At the r2SCAN level, TiCs2TeS2 (C2/m, monoclinic) shows a formation energy of -1.5 eV atom⁻¹.